DFT results

| crystal | space group | system | method | remark | result |
|---|---|---|---|---|---|
| LuZrPtAu3 | Cm | at 8 GPa | revPBE | - | electronic density of states at the Fermi level N(EF) 0.350 states/eV per atom |
| VSSe | P-3m1 | - | vdW-DF-cx | - | electronic density of states at the Fermi level N(EF) 0.568 states/eV per atom; spin polarisation near the Fermi level -10.83 %; largest atomic spin magnetic moment 0.636 μB |
| Bi2SbS3 | P-3m1 | at 2 GPa | WC | doubtful | electronic density of states at the Fermi level N(EF) 0.494 states/eV per atom |
| PbSi9 | C2 | - | PW91 | - | electronic density of states at the Fermi level N(EF) 0.331 states/eV per atom |
| CaCuO2 | P4/mmm | - | DFT (PBEsol) | - | electronic density of states at the Fermi level N(EF) 0.178 states/eV per atom; mean Fermi velocity ⟨vF⟩ 6.723 10⁵ m/s |
| Fe2CoNi | P4/mmm | uniaxial strain ∥ [100]: -2.25% | DFT (PBE) | - | electronic density of states at the Fermi level N(EF) 1.147 states/eV per atom; mean Fermi velocity ⟨vF⟩ 2.988 10⁵ m/s; spin polarisation near the Fermi level -31.40 %; largest atomic spin magnetic moment 2.483 μB |
| hexagonal tungsten monocarbide | - | - | r2SCAN meta-GGA | - | electronic density of states at the Fermi level N(EF) 0.147 states/eV per atom |
| Pd3PtGe2V2 | Pm | - | DFT (PBEsol) | - | electronic density of states at the Fermi level N(EF) 0.751 states/eV per atom; spin polarisation near the Fermi level 52.74 %; largest atomic spin magnetic moment 1.184 μB |
| PtNi3Al4 | P4/mmm | - | DFT-LDA | - | electronic density of states at the Fermi level N(EF) 0.399 states/eV per atom |
| MoP (molybdenum monophosphide) | P63/mmc | - | DFT (PBE) | doubtful | electronic density of states at the Fermi level N(EF) 0.459 states/eV per atom |
| ReSSe | P63mc | - | LDA+SOC | - | electronic density of states at the Fermi level N(EF) 0.762 states/eV per atom |
| Ru3Rh2Al5 | P4/mmm | biaxial ε∥ = +1%, (100) plane | vdW-DF-cx | doubtful: the k-mesh, or the interpolation on it, may be too coarse | electronic density of states at the Fermi level N(EF) 0.565 states/eV per atom |